[transition-state theory on r²SCAN+rVV10] Y2O3 glass, reaction Y-O + H2 → Y-H + H-O of one molecule with one Y-O bond, one bond chosen for a low-lying TS, d(Y–O) = 2.32 Å, ∠Y–O–Y = 96° and 131° from this bond, 6 O on the attacked Y, 3 Y on the leaving O (remark: not checked against measurements; a learned potential made the glass; other bonds change too; the search is unsure in glasses with a metal; no tunnelling or back reaction): decadic logarithm of the rate in s⁻¹, normalised per bond, with the dissolved molecules in equilibrium with 1 bar of gas at 400 °C = 4.3, decadic logarithm of the rate in s⁻¹, normalised per bond, with the dissolved molecules in equilibrium with 1 bar of gas at 900 °C = 5.2
[transition-state theory on r²SCAN+rVV10] GeSe2 glass, reaction Ge-Se + HF → Ge-F + H-Se of one molecule with one Ge-Se bond, one typical bond, r = 2.41 Å, θ(Ge–Se–Ge) = 103°, nearest neighbors of attacked Ge: 4 Se, of leaving Se: 2 Ge (remark: not checked against measurements; a learned potential made the glass; may be several orders of magnitude too high; rough, as the saddle's unstable mode wasn't resolved; includes a lasting rearrangement of the glass; a higher saddle may lie on the way; no tunnelling or back reaction): decadic logarithm of the rate in s⁻¹, normalised per bond, with the dissolved molecules in equilibrium with 1 bar of gas at 25 °C = -10.3